Simulation summary

rhombohedral KIrS2 (R3m, no. 160), uniaxial [0001] strain of +3% by r2SCAN meta-GGA => theoretical minimum vertical band gap 1.587 eV
trigonal SnGe5Se5Te (P3m1, no. 156), at 0.5 gigapascals by LDA+SOC (remark: doubtful: the gap is so narrow that the bands may be crossed or inverted) => theoretical minimum vertical band gap 0.138 eV